Formula	Case	Method	Remark	Result
CCCHCHCHCC* on Mo(110)	-	r2SCAN+rVV10//rev-vdW-DF2	the same calculation in rev-vdW-DF2 missed its lab check	formation energy (against CH4(g) and H2(g)) 6.62 eV
OH(ads) on NiSi2(111) with Si termination	-	r2SCAN+rVV10//rev-vdW-DF2	the same calculation in rev-vdW-DF2 missed its lab check	formation energy (against H2O(g) and H2(g)) -1.29 eV
W(C2H5)* on W(110)	-	r2SCAN+rVV10//rev-vdW-DF2	the same calculation in rev-vdW-DF2 missed its lab check	formation energy (against W(s), CH4(g) and H2(g)) 2.01 eV
RuCl adsorbed on the Al-terminated RuAl(100) surface pre-covered by 5.6 C nm⁻²	slab cell with a surface area of 1.07 nm²	RPBE//rev-vdW-DF2	the same calculation in rev-vdW-DF2 missed its lab check on clean surfaces; the surface itself rearranges; the layer rearranges into a higher form than its reference, and a lower one may exist	formation energy (against Ru(s), HCl(g) and H2(g)) -1.16 eV; change in adsorption energy from the clean surface (positive if weaker) -0.50 eV
single N2 molecule in an interstitial position in low-density (5.53 g/cm³) amorphous InGaZnO4	vs. gas-phase N2, Fermi level set to the CB edge, site by a void, relaxed structure for q = 0: N2 molecule, zero metal coordination on each N	DD-PBE0	a learned potential made the glass; not checked against measurements; without dispersion; one site in one model; includes a lasting rearrangement of the glass	formation energy (charge 0) 0.64 eV
SiSiSi ring adsorbed on Ru(10-15)	-	r2SCAN+rVV10//rev-vdW-DF2	the same calculation in rev-vdW-DF2 missed its lab check; an adsorbate's atoms are at most weakly bonded to each other	formation energy (against SiH4(g) and H2(g)) -5.79 eV
Co(CH2CHCH) adsorbed on the Si-precovered (15.4 nm⁻²), Co/Si-terminated (100) surface of CoSi	slab cell with a surface area of 1.17 nm²	r2SCAN+rVV10//rev-vdW-DF2	the same calculation in rev-vdW-DF2 missed its lab check on clean surfaces; the surface itself rearranges; the slab's lower magnetic state isn't used	formation energy (against Co(s), CH4(g) and H2(g)) 2.25 eV; change in adsorption energy from the clean surface (positive if weaker) -1.35 eV
SiH3/C54-TiSi2(111) (Si-terminated, Si precoverage 8.8 nm⁻²)	slab cell with a surface area of 1.36 nm²	optB88-vdW//rev-vdW-DF2	the same calculation in rev-vdW-DF2 missed its lab check on clean surfaces	formation energy (against SiH4(g) and H2(g)) -0.55 eV; change in adsorption energy from the clean surface (positive if weaker) -0.21 eV
CH3CH(CH3)O adsorbed on Rh(111)	-	RPBE//rev-vdW-DF2	the same calculation in rev-vdW-DF2 missed its lab check	formation energy (against CH4(g), H2O(g) and H2(g)) 3.03 eV
one added water molecule (whole or as two hydroxyls) in amorphous In-Zn oxide (In:Zn = 2:1)	at a site beside a void where it rests at charge 0 as two hydroxyls, with O bonded to In at 2.20 Å, In at 2.31 Å, In at 2.40 Å, and O bonded to Zn at 2.02 Å, In at 2.26 Å, Fermi level at the conduction band minimum, against water vapour	HSE06	a learned potential made the glass; not checked against measurements, and a related check on crystals missed; without dispersion; one site in one model	formation energy (charge 0) -1.22 eV
CH2CHCH adsorbed on Co(0001)	-	optB88-vdW//rev-vdW-DF2	the same calculation in rev-vdW-DF2 missed its lab check	formation energy (against CH4(g) and H2(g)) 2.57 eV
Ni(PF3)2 on the mixed nickel/silicon-terminated NiSi (111) surface	-	rev-vdW-DF2	this method missed its lab check	formation energy (against Ni(s), HF(g), PH3(g) and H2(g)) -5.33 eV
CH3N(C)CH3 on the mixed aluminum/cobalt-terminated CoAl (110) surface	-	rev-vdW-DF2	this method missed its lab check	formation energy (against CH4(g), NH3(g) and H2(g)) 1.98 eV
Ta((CH3)3CN)(CH3NCH2)(N(CH3)2)2 adsorbed on Al-terminated Al3Ta(110)	-	rev-vdW-DF2	this method missed its lab check	formation energy (against Ta(s), CH4(g), NH3(g) and H2(g)) 5.18 eV
oxygen interstitial (O_i) in amorphous In-Ga oxide with In:Ga = 1:1	at a site where it rests at charge 0 as a peroxide ion, with O bonded to Ga at 1.93 Å, Ga at 1.94 Å, and O bonded to Ga at 1.98 Å, In at 2.15 Å, Fermi level at the conduction band minimum, against ½O2	HSE06	a learned potential made the glass; not checked against measurements, and a related check on crystals missed; a single hole may be bound too weakly; one site in one model; includes a lasting rearrangement of the glass	formation energy (charge -1) 0.04 eV
an interstitial N2 molecule in amorphous In-Zn oxide (In:Zn = 1:2)	at a site beside a void where it rests at charge 0 as an N2 molecule, with N bonded to no metal, and N bonded to Zn at 2.29 Å, Fermi level at the conduction band minimum, against N2 gas	HSE06 (relaxed in HSE06)	a learned potential made the glass; not checked against measurements; without dispersion; one site in one model	formation energy (charge 0) 2.70 eV
O at an interstitial site in amorphous In-Ga-Zn oxide (In:Ga:Zn = 1:1:2 at. ratio)	at a site where it rests at charge 0 as a peroxide ion, with O bonded to In at 2.17 Å, Zn at 2.25 Å, In at 2.31 Å, and O bonded to Zn at 1.95 Å, In at 2.12 Å, Fermi level at the conduction band minimum, against ½O2	r2SCAN	a learned potential made the glass; not checked against measurements, and a related check on crystals missed; one site in one model	formation energy (charge 0) 0.89 eV; formation energy (charge -2) -1.10 eV
C(CHC)CHCHCHCH ring adsorbed on Ni(111)	-	r2SCAN+rVV10//rev-vdW-DF2	the same calculation in rev-vdW-DF2 missed its lab check	formation energy (against CH4(g) and H2(g)) 7.79 eV
near-interface carbon interstitial in SiO2/4H-SiC(1-100)	0.2 Å into the 4H-SiC from interface 1, bonded to 1 C + 1 O at charge +2, bonded to 1 C + 1 O + 1 Si at charge -4, Fermi level at the VBM of 4H-SiC, against graphite	HISS	one site in one model; includes a wider rearrangement of the stack; probably a metastable form; its depth differs with its charge; not checked against measurements	formation energy (charge +1) 1.01 eV
SiH3 adsorbed on Si-terminated t-MoSi2(112)	-	rev-vdW-DF2	this method missed its lab check	formation energy (against SiH4(g) and H2(g)) -0.78 eV
CH3C(O)O* on Ir(111)	-	rev-vdW-DF2	this method missed its lab check	formation energy (against CH4(g), H2O(g) and H2(g)) 1.37 eV
interstitial O2 molecule in a-GaZnO with Ga:Zn = 1:5	located by a void, where at net charge 0 it sits as triplet molecular O2, one end forming a 2.49 Å Zn–O bond and the other O free of metal bonds, electron chemical potential at the CBM, referred to gaseous O2	HSE06 (relaxed in HSE06)	a learned potential made the glass; not checked against measurements, and a related check on crystals missed; without dispersion; one site in one model	formation energy (charge 0) 0.49 eV; formation energy (charge -1) -0.08 eV; formation energy (charge -2) -0.56 eV
Al(C2H5)F adsorbed on Al-terminated γ-TiAl(110)	-	rev-vdW-DF2	this method missed its lab check	formation energy (against Al(s), CH4(g), HF(g) and H2(g)) -1.34 eV
SiBrCl adsorbed on Si-terminated HfSi(210) (axes b < c < a)	-	r2SCAN+rVV10//rev-vdW-DF2	the same calculation in rev-vdW-DF2 missed its lab check	formation energy (against HCl(g), SiH4(g), HBr(g) and H2(g)) -2.90 eV
cyclic CH(Si)CHCHCHCH adsorbed on the Si-terminated TiSi(210) surface (lattice parameters b < c < a)	-	rev-vdW-DF2	this method missed its lab check	formation energy (against SiH4(g), CH4(g) and H2(g)) 5.27 eV
atomic P adsorbed on Ni-terminated δ-Ni2Si(100) (axes b < a < c)	-	optB88-vdW//rev-vdW-DF2	the same calculation in rev-vdW-DF2 missed its lab check; the surface itself rearranges	formation energy (against PH3(g) and H2(g)) -1.28 eV
Mo(NH3)Br3 adsorbed on Mo/N-terminated β-Mo2N(001)	-	r2SCAN+rVV10//rev-vdW-DF2	the same calculation in rev-vdW-DF2 missed its lab check; may include the slab's own magnetism; some starts fell apart, so it may be short-lived	formation energy (against Mo(s), HBr(g), NH3(g) and H2(g)) -6.42 eV
adsorbed Ti(HN(CH3)2)(NH2) on the nitrogen/titanium-terminated (100) surface of TiN	-	r2SCAN+rVV10//rev-vdW-DF2	the same calculation in rev-vdW-DF2 missed its lab check	formation energy (against Ti(s), CH4(g), NH3(g) and H2(g)) 0.98 eV
NH* on Pt(111)	-	r2SCAN+rVV10//rev-vdW-DF2	the same calculation in rev-vdW-DF2 missed its lab check	formation energy (against NH3(g) and H2(g)) 0.06 eV
CH2 adsorbed on Si-terminated ZrSi2(021) (axes c < a < b)	-	RPBE//rev-vdW-DF2	the same calculation in rev-vdW-DF2 missed its lab check	formation energy (against CH4(g) and H2(g)) 0.91 eV
SiCl2I(ads) on CoSi2(111) with Si termination	-	optB88-vdW//rev-vdW-DF2	the same calculation in rev-vdW-DF2 missed its lab check	formation energy (against HCl(g), SiH4(g), HI(g) and H2(g)) -3.52 eV
Ir(CH2CHCH2)(CH2CHCH) adsorbed on Si-terminated IrSi(011) (axes b < a < c)	-	rev-vdW-DF2	this method missed its lab check	formation energy (against Ir(s), CH4(g) and H2(g)) 5.10 eV